Calculated properties

* TiCdCl₆, ultrathin sheet, isotropic in-plane strain of +0.8%: PET-OMat-S (machine-learned potential) (remark: without LO-TO splitting) ω_max(Γ) 346 cm^-1
* orthorhombic GeHfO₄ (Cmmm): PBE (remark: without LO-TO splitting) ω_max(Γ) 774 cm^-1